First-principles data

trigonal Na2ThAs2 (P-3m1) by PBEsol+D4+SOC -> volume 25.3 Å³/atom
tetragonal CoPtSi4 (P4/mmm) by r2SCAN meta-GGA -> density 7.197 g/cm³, mean distance to the nearest neighbour 2.343 Å, mean distance from Co to its 8 nearest neighbours 2.315 Å, mean distance from Pt to its 8 nearest neighbours 2.485 Å
TaNbSb2O10 (Amm2) by HISS (remark: doubtful) -> electron effective mass 1.03 m_e
triclinic MgGa2Te3Se (P1) by rev-vdW-DF2 (remark: doubtful) -> electron effective mass 0.16 m_e
tetragonal WAl (P4/nmm) by r2SCAN meta-GGA -> lowest optical phonon at the zone centre (negative if imaginary) 152.3 cm⁻¹
orthorhombic TiTaGe2 (Pmmm) by HSE06 hybrid DFT -> formation energy -0.33 eV/atom
trigonal La3C2 (P-3m1) by DFT-LDA -> density of states within about 0.2 eV of the Fermi level 0.474 states/eV per atom
orthorhombic InGa3As2Sb2 (Amm2) by r2SCAN meta-GGA -> lattice constant a 4.258 Å, lattice constant b 8.489 Å, lattice constant c 12.06 Å, density 5.465 g/cm³, mean distance to the nearest neighbour 2.556 Å